DFT results

W4BaO12 in Im-3m was studied in HSE12s, where its N(E) within ~0.4 eV of EF equals 0.147 states/eV per atom.
The neutral Ir(Zr) defect in Ir5ZrP in P4/mmm (periodic cell with 28 atoms) was studied in r2SCAN+SOC, where its N(E) within ~0.4 eV of EF equals 0.601 states/eV per atom.
The Ge(Ga) defect (site 3 of 4) in Ga2AsSb in Pmn2_1 (1 in every 16 substituted) was studied in LDA (remark: doubtful: it includes the strain energy of another functional's geometry), where its energy of substitution equals 1.11 eV.
The Co(Cu) defect in CuPd2Sc in P4/mmm (1 in every 8 substituted) was studied in HSE06 (remark: doubtful), where its N(E) within ~0.4 eV of EF equals 0.103 states/eV per atom.
The S(Se) defect (site 4 of 6) in Al2GaCu3Se6 in C2 (1 in every 12 substituted) was studied in HSE06, where its calculated largest Eg near the Fermi energy equals 1.990 eV and its calculated energy separation between the highest filled and lowest empty states equals 1.990 eV.
The neutral V(Ge) defect (site 4 of 6) in Ge6SSe4Te in P1 (periodic cell with 24 atoms) was studied in PBEsol, where its average displacement of first-nearest-neighbor atoms away from the defect site equals -0.034 Å and its greatest distance moved by any host atom equals 0.532 Å.
Within HSE06, a (110) thin film of AuSn (slab thickness of about 15 Å) is found to have a N(E) within ~0.2 eV of EF of 0.367 states/eV per atom.
Within PBEsol, Ba substituting for La in LaAuBi2 in P4/nmm (1 in 8) is found to have a N(E) within ~0.4 eV of EF of 0.462 states/eV per atom.
Within r2SCAN+D3(BJ), MoBa3O6 in C2/m is found to have a calculated energy band gap of 2.36 eV.
Within MACE-MPA-0 (machine-learned potential), the In(Ga) defect (site 4 of 4) in Al3Ga4N7 in Cm (1 in every 8 substituted) is found to have an energy of substitution of 1.47 eV.
Sr substituting for Y in Mg3La4Y in P4/mmm (1 in 4) was studied in OFR2, where its N(E) within ~0.4 eV of EF equals 1.240 states/eV per atom.
Within HSE06, Na substituting for Cd in Cu2CdSiS4 in Pmn21 (1 in 4) (remark: doubtful) is found to have a net μ_spin per cell of 0.000 Bohr magnetons and a maximum spin magnetic moment on a single atom of 0.000 Bohr magnetons.
A two-dimensional (2D) nanosheet of SnB2O3F2 in P31m (2-layer) was studied in optB88-vdW (remark: doubtful), where its work function equals 10.42 eV.
The neutral La(Sc) defect (next to 12 Al, 3 La and 1 Sc) in Al8Sc3La in P3m1 (vs. pure elements, 36 atoms/cell) was studied in r2SCAN+D3(BJ)-ATM, where its ΔEf equals 0.01 eV.
Within HSE06, Zn3Cd3S4Se2 in Cm is found to have an average bond length from S to its 4 closest atoms of 2.459 Å.
Within PBEsol, a neutral Ni-on-Ga antisite in Fe2IrCo2NiGa2 in P-4m2 (32-atom cell, from the pure elements) is found to have a ΔEf of 0.96 eV.
Within MS-B86bl, the YLaPS (11-20) surface in R3m (10.1 Å thick layer) (remark: doubtful: it includes the strain energy of another functional's geometry) is found to have an E_surf of 1.13 J/m^2.
Within r2SCAN, the neutral V(I) defect (next to 1 Bi, 8 I, 4 O and 4 Y) in BiYO2I2 in P4mm (periodic cell with 24 atoms) (remark: doubtful: the moment doesn't fit the electron count, so bands are partly filled on this k-mesh) is found to have a net μ_spin per cell of 0.778 Bohr magnetons and a maximum spin magnetic moment on a single atom of 0.021 Bohr magnetons.
Ga3Ba2Si in P-6m2 was studied in r2SCAN, where its N(E) within ~0.4 eV of EF equals 0.506 states/eV per atom.
The Ag(Pt) defect in PtSr3 in P312 (1 in every 6 substituted) was studied in HSEsol+SOC, where its N(E) within ~0.4 eV of EF equals 0.564 states/eV per atom.
Within BEEF-vdW, the AcOH (10-10) surface in R-3m (3.6 Å thick layer) (remark: doubtful: it includes the strain energy of another functional's geometry) is found to have an E_surf of 0.88 J/m^2.
the PbZrO4 (110) surface in I4_1md (12.3 Å thick layer) was studied in HSE06, where its calculated direct band gap equals 2.634 eV.
The neutral Cs(i) defect in Mg4CsAs3 in P4/mmm (vs. pure elements, 32 atoms/cell) was studied in vdW-DF-cx, where its ΔEf equals 2.27 eV.
Within HSE12s, CaLi2I4 in C2/m is found to have a calculated direct band gap of 5.148 eV.
Within r2SCAN+D3(BJ)-ATM, the neutral V(Al) defect (next to 4 P) in Al3NP2 in P6_3mc (periodic cell with 48 atoms) (remark: doubtful) is found to have a net μ_spin per cell of 0.188 Bohr magnetons and a maximum spin magnetic moment on a single atom of 0.031 Bohr magnetons.
Within optB86b-vdW, β-SnLi is found to have a N(E) within ~0.4 eV of EF of 0.277 states/eV per atom.
Within PET-OMAD-S (machine-learned potential), the CrB-type strontium monogermanide (001) surface in Cmcm (6.2 Å thick layer) is found to have an E_surf of 0.71 J/m^2.
Within PBEsol, a (010) film of RuPdO4 (about 10 Å thick ({110} on the underlying tetragonal axes), with N for the outermost O) is found to have a work function of 5.75 eV.
The neutral H(i) defect in Sr2TeBr2 in R-3m (periodic cell with 35 atoms) was studied in r2SCAN+D4, where its net μ_spin per cell equals 1 Bohr magnetons and its maximum spin magnetic moment on a single atom equals 0.341 Bohr magnetons.
The neutral V(Ni) defect (site 3 of 4) in AgNi8Y3 in Cm (vs. pure elements, 36 atoms/cell) was studied in PBEsol (remark: doubtful: it relaxed to a cell whose proportions differ from the given one's by over 8%), where its ΔEf equals 1.89 eV.
A two-dimensional (2D) nanosheet of Pt2MnSe6 in C2/m (1 monolayer) was studied in r2SCAN+rVV10, where its maximum spin magnetic moment on a single atom equals 3.348 Bohr magnetons.
Ga5PAs3Sb in Imm2 was studied in r2SCAN, where its lattice parameter a equals 4.045 Å, its b lattice parameter equals 4.046 Å, its cell parameter along the c axis equals 28.55 Å, its mass density equals 5.161 g/cm3, its average nearest-neighbor distance ⟨dNN⟩ equals 2.459 Å and its smallest interatomic separation equals 2.409 Å.